bare TiN(100), reaction MoOF4 → MoOF4* (between the inhibitors) at a full inhibitor layer of butanethiol (bound by BuSH → C4H9S* + ½ H2; 5.6 per nm²), less one molecule per cell,, 1.78 nm² cell | optB88-vdW//r2SCAN+rVV10 (remark: not checked against measurements; other bonds change too; the reference layer relaxed to a lower form) | energy of the adsorbed products relative to the separated reactants: -1.69 eV